Computed values

Task: estimate the SevenNet-l3i5 (machine-learned potential) result for the magnesium zinc oxide Mg$_{5}$Zn$_{2}$O$_{7}$ in I4/mmm, #139.
Answer: single-crystal elastic constant C44 101.3 GPa